DFT results

Crystal  Space group  System  Theory  Remark  Result
wurtzite GaN  -  silicon–vacancy defect pair (Si(Ga)–v(Ga)), q = -1, S = 1/2, approximately C1 symmetry  HSE06 hybrid DFT  -  N↑ − N↓ summed over all Ga atoms -0.01 electrons; N↑ − N↓ summed over all N atoms 1.01 electrons; N↑ − N↓ summed over all Si atoms 0.00 electrons
monoclinic Ga2O3  -  gallium vacancy defect (v(Ga)), defect charge -2, S = 1/2, Ga position (4 × O, d_avg = 1.84 Å), ~Cs point symmetry  r²SCAN on HSE06 geometries  the state is in doubt  N↑ − N↓ summed over all Ga atoms -0.02 electrons; N↑ − N↓ summed over all O atoms 1.02 electrons
ZnGaInO4  P2/m  hafnium–oxygen defect pair (Hf(In)–O(i)), Ga and Zn in ordered rows, defect charge +2, total spin 1/2, In site: mean In–O 2.19 Å (×6), approximate point group Cs  HSE06 hybrid DFT  -  N↑ − N↓ summed over all Ga atoms 0.00 electrons; N↑ − N↓ summed over all Hf atoms -0.01 electrons; N↑ − N↓ summed over all In atoms 0.01 electrons; N↑ − N↓ summed over all O atoms 1.00 electrons; N↑ − N↓ summed over all Zn atoms 0.00 electrons